Simulation summary

Within r2SCAN+rVV10, Pt3S2Se2Te2 [P3m1] (+1.5% uniaxial strain along [11-20]) is found to have a density of states within about 0.2 eV of the Fermi level of 0.235 states/eV per atom, an energy relative to the unstrained cell of 1.745 meV/atom and a uniaxial stress, positive in tension of 1.671 GPa.

ZrNbO4 [I-4m2] was studied in DFT-LDA, where its density of states within about 0.2 eV of the Fermi level equals 0.786 states/eV per atom.

GaAs [P63/mmc] was studied in HSE06 hybrid DFT, where its density of states within about 0.2 eV of the Fermi level equals 0.308 states/eV per atom and its mean Fermi velocity equals 10.16 10⁵ m/s.

Within DFT-LDA, Fe3PtNi4 [C2/m] (-4.5% biaxial strain in the (010) plane) is found to have a density of states within about 0.2 eV of the Fermi level of 0.976 states/eV per atom, a spin polarisation near the Fermi level of -38.83 % and a largest spin moment on one atom of 2.584 μB.

Within MS-B86bl, CuSnZn2O4 [P2/m] is found to have a density of states within about 0.2 eV of the Fermi level of 0.156 states/eV per atom.

V2GaB [P63/mmc] (on the lattice of V2GaC) was studied in r2SCAN+SOC, where its density of states within about 0.2 eV of the Fermi level equals 0.310 states/eV per atom.

Within HSE06 hybrid DFT, lanthanum bismuthide [P4/mmm] is found to have a density of states within about 0.2 eV of the Fermi level of 0.465 states/eV per atom.

Mg3La3NiPd2 [P-62m] was studied in TASK, where its density of states within about 0.2 eV of the Fermi level equals 0.694 states/eV per atom.

Within r2SCAN meta-GGA, URe2 [Fd-3m] is found to have a density of states within about 0.2 eV of the Fermi level of 2.004 states/eV per atom, a spin polarisation near the Fermi level of 26.08 % and a largest spin moment on one atom of 1.501 μB.

Within TASK, Mn3FePt4 [P4/mmm] (on the lattice of Mn3FeCo4) is found to have a density of states within about 0.2 eV of the Fermi level of 0.548 states/eV per atom, a spin polarisation near the Fermi level of -61.79 % and a largest spin moment on one atom of 3.930 μB.

PbIrF6 [R-3] was studied in HLE17, where its density of states within about 0.2 eV of the Fermi level equals 0.889 states/eV per atom, its spin polarisation near the Fermi level equals -99.90 % and its largest spin moment on one atom equals 0.680 μB.

Pt2PbGe2 [P63/mmc] was studied in r2SCAN+SOC, where its density of states within about 0.2 eV of the Fermi level equals 0.347 states/eV per atom.

Within HSE03, Zr2MnSi2 [C2/m] is found to have a density of states within about 0.2 eV of the Fermi level of 0.507 states/eV per atom.

Within revTPSS, Nb2Mo2AgCu3 [P4mm] (+1.6% biaxial strain in the (001) plane) is found to have a density of states within about 0.2 eV of the Fermi level of 0.767 states/eV per atom.

Within DFT-LDA, tantalum arsenide [P-62m] is found to have a density of states within about 0.2 eV of the Fermi level of 0.453 states/eV per atom.

BaPd2Sb2 [C2/m] (at 3 GPa) was studied in DFT (PBEsol), where its density of states within about 0.2 eV of the Fermi level equals 0.430 states/eV per atom.